With DFT-r2SCAN, we obtain for a Zn atom (bonded to 4 O; 3.54 Å from the defect) at interstitial H (charge +1; as a hydroxyl; nearest metals Ga at 2.4 Å, In at 2.7 Å, Ga at 3.3 Å, Zn at 3.5 Å and Ga at 3.7 Å) in low-density non-crystalline InGaZnO4 (mass density 4.75 g/cm³) (remark: not checked against measurements; a learned potential made the glass; without the cell's charged background, about 0.2 eV higher per unit of positive charge; with the core hole its sign may differ) an initial-state Zn 1s binding energy relative to the average for zinc in the defect-free film of 0.01 eV and an initial-state Zn 1s core-level shift (CLS) from the same atom's binding energy in the pristine structure of -0.05 eV.